Computed values

* MgZnO2 (space group P3m1), +1% biaxial strain in the (0001) plane: PBEsol+D3 volume 11.8 A^3/atom
* In2Al3As5 (space group R3m): DFT (LDA) volume 24.3 A^3/atom